Computed values

## Ca2Ni4GaSn3 (P-4m2)
r²SCAN results
5s orbital population per Sn atom (occupied states): 1.5
occupied Sn 5s band center relative to the Fermi level: -7.76 eV
5p orbital population per Sn atom (occupied states): 3.2
occupied Sn 5p band center relative to the Fermi level: -2.92 eV

## C9H12N4S2 (Fdd2)
r2SCAN+rVV10 results
3p orbital population per S atom (occupied states): 4.5
centroid of the occupied S 3p PDOS (E_VBM = 0): -1.87 eV